NaBiTiSnO6 in R3 (-3% uniaxial strain along [11-20], other dimensions held) was studied in PBEsol, where its total energy per atom referenced to zero strain equals 9.803 meV atom⁻¹ and its longitudinal stress in uniaxial tension (+) or compression (−) equals -8.223 GPa.